Calculated properties

[r2SCAN-D4//ωB97X-D3(BJ)] electron-impact ion-pair formation from gas-phase RuI₂(CO)₂ giving RuI(CO)₂⁺ and I⁻ (remark: not checked against measurements): thermochemical reaction threshold ΔE(0 K) = 7.63 eV
[transition-state theory on r2SCAN+rVV10] OSG (SiCOH) with one methyl group per three Si atoms (modeled as Si₃₀C₁₀O₅₅H₃₀), one H2 molecule, bottleneck of one cell, d(center–nearest atom) = 2.11 Å in the unperturbed host, guest–host d_min = 2.25 Å for H···H (remark: not checked against measurements; the glass is a bond-switching model; the top is approximate, as no saddle converged; uncertain by an order of magnitude or more; a real film may be far more permeable): common logarithm of that cell's permeation coefficient in mol/(m s Pa) for a dilute gas at 25 °C = -16.0, common logarithm of that cell's permeation coefficient in mol/(m s Pa) for a dilute gas at 200 °C = -14.6, common logarithm of that cell's permeation coefficient in mol/(m s Pa) for a dilute gas at 400 °C = -13.8
[TASK] a Se vacancy with added F near the interface of amorphous HfO2 on monolayer WSe2, 1.6 Å into the monolayer WSe2 from interface 1 (remark: one site in one model; includes a wider rearrangement of the stack; its depth differs with its charge; the same calculation in HSE06 missed its lab check): energy separation from the monolayer WSe₂ VBM up to the (+1/-1) transition level = 0.27 eV
[r2SCAN+rVV10] Si₂N₂O (amorphous), reaction Si-O + H2O → Si-OH + H-O of one molecule with one Si-O bond, scissile bond of 1.63 Å chosen to give a low-energy transition structure, attacked Si center bearing 3 O and 1 N, departing O 2-fold coordinated by Si with a bond angle of 122° (remark: a learned potential made the glass): theoretical Eg(Γ) before the molecule arrives = 4.11 eV, theoretical Γ–Γ gap of the periodic cell at the reactant-complex geometry = 4.11 eV